DFT results

CoNi5 in P-6m2, No. 187 by OFR2 => magnetization M 0.83 μB/atom
B2FeTi in Amm2, No. 38 by HSE06 => magnetization M 0.56 μB/atom
Sr6AlFeO2 in Fm-3m, -1% uniaxial strain along [111] by LDA => magnetization M 0.22 μB/atom
FeO6Pb2W in Fm-3m, No. 225 by HSE12 => magnetization M 0.40 μB/atom
Fe3Ge2MnNi2 in Fmmm, No. 69 by PBEsol => magnetization M 1.14 μB/atom
CeHS in P63/mmc, No. 194 by MGGAC => magnetization M 0.33 μB/atom
Fe2S3Y in P-3m1, No. 164 by LDA (remark: not the ground state) => magnetization M 1.15 μB/atom
alpha-O4Sr2V in I4/mmm, No. 139, +2.4% (100) biaxial strain, out-of-plane dimension fixed by PBEsol => magnetization M 0.12 μB/atom
CdCrF6 in R-3, No. 148 by PBEsol => magnetization M 0.25 μB/atom
Br5ClK2V2 in Amm2, No. 38, using the Rb2V2Br5Cl cell parameters by BLYP+U => magnetization M 0.60 μB/atom
Cl5CoFSn in P1, No. 1, P = 1 GPa by r2SCAN+rVV10 => magnetization M 0.38 μB/atom
L10 NiFe in P4/mmm, +2.4% shear strain between [001] and [100] by TPSS => magnetization M 1.63 μB/atom [measured: unstrained Fe0.5Ni0.5 (alloy, Fm-3m): saturation moment per atom = 1.56 μB (single crystal, 300 K, disordered, volume magnetization)]
S2Se4V3 in P-3m1, No. 164, using the Sn3S2Se4 cell parameters by LDA => magnetization M 0.38 μB/atom
AgCo2NbNi2 in Imm2, No. 44 by r2SCAN => magnetization M 0.48 μB/atom
HfRuCoSi in F-43m by HSE06 => magnetization M 0.25 μB/atom
Mg3NiO4 in Pm-3m, No. 221, under uniaxial strain of +3% in the [110] direction by PBEsol => magnetization M 0.00 μB/atom